- orthorhombic Ni₃Al₂ [Fdd2, #43], Pt substitutional on Ni (PtNi) (site 1 of 2), site fraction 1/18: LDA near-Fermi-level density of states (DOS, window half-width ≈ 0.4 eV) 0.612 states/eV per atom
- hexagonal ScOsGe [P6̄2m, #189], neutral H at an interstitial site (Hᵢ), 27 atoms per supercell: PBEsol near-Fermi-level density of states (DOS, window half-width ≈ 0.4 eV) 0.306 states/eV per atom
- tetragonal CrPd₁₂Bi₃ [P4/mmm, #123]: PBEsol near-Fermi-level density of states (DOS, window half-width ≈ 0.4 eV) 0.675 states/eV per atom, spin polarization near the Fermi level 32.17 %, maximum atom-resolved spin moment 3.227 μB
- tetragonal SnAs [I4mm, #107], neutral As-on-Sn antisite (AsSn), 32 atoms per supercell: TASK near-Fermi-level density of states (DOS, window half-width ≈ 0.4 eV) 0.243 states/eV per atom
- Rh2Ir3Pt3 [C222]: PBEsol near-Fermi-level density of states (DOS, window half-width ≈ 0.4 eV) 1.253 states/eV per atom, G_Hill 166.0 GPa, modulus of elasticity (Hill average) 426.1 GPa, highest Γ-point phonon frequency of the simulation cell 228.0 1/cm, mixing energy relative to RhPt₃ and RhIr₃ in the I4/mmm structure 30.98 meV atom⁻¹, isotropic Poisson ratio (VRH) 0.284
- YAlSi2 [P-3m1]: WC near-Fermi-level density of states (DOS, window half-width ≈ 0.4 eV) 0.304 states/eV per atom
- tetragonal Y₃Zn [P4/mmm, #123]: PBEsol near-Fermi-level density of states (DOS, window half-width ≈ 0.4 eV) 1.233 states/eV per atom
- trigonal TiV₃C₂Ge₂ [P3m1, #156], neutral Ge-on-vanadium antisite (Ge_V) (site 2 of 3), 32 atoms per supercell: r²SCAN near-Fermi-level density of states (DOS, window half-width ≈ 0.4 eV) 0.588 states/eV per atom
- tetragonal SrY₂Sn₉ [P4/mmm, #123], In substitutional on Sn (InSn) (site 1 of 4), site fraction 1/18: PBEsol near-Fermi-level density of states (DOS, window half-width ≈ 0.4 eV) 0.451 states/eV per atom
- rhombohedral CuFeSb [R3̄m, #166], Li substitutional on Cu (LiCu) (6-fold site), site fraction 1/8: r²SCAN near-Fermi-level density of states (DOS, window half-width ≈ 0.4 eV) 0.585 states/eV per atom, spin polarization near the Fermi level -36.13 %, M_tot per cell 18.11 μB, maximum atom-resolved spin moment 2.450 μB
- cubic IrPtSi [F4̄3m, #216], Bi substitutional on Si (BiSi), site fraction 1/8: r2SCAN+SOC near-Fermi-level density of states (DOS, window half-width ≈ 0.4 eV) 0.318 states/eV per atom
- Ca2YCu4Ge4 [C2/m], La substituting for Ca, 1 in 6: HSE06 near-Fermi-level density of states (DOS, window half-width ≈ 0.4 eV) 0.315 states/eV per atom
- tetragonal TiRh₄Zn₂Ge [P4/mmm, #123], Si substitutional on Ge (SiGe), site fraction 1/4: r²SCAN near-Fermi-level density of states (DOS, window half-width ≈ 0.4 eV) 0.312 states/eV per atom
- phi-AgIn2 [I4/mcm]: r²SCAN near-Fermi-level density of states (DOS, window half-width ≈ 0.4 eV) 0.367 states/eV per atom
- Nb2NiAl3 [P63/mmc]: HSE06 (remark: doubtful: the average over energy may be far from the value at the Fermi level itself, and can even change the other way) near-Fermi-level density of states (DOS, window half-width ≈ 0.4 eV) 0.315 states/eV per atom
- rhombohedral Sc₂Mn₃Al [R3̄m, #166], neutral Mn vacancy (VMn), 24 atoms per supercell: HSEsol near-Fermi-level density of states (DOS, window half-width ≈ 0.4 eV) 0.581 states/eV per atom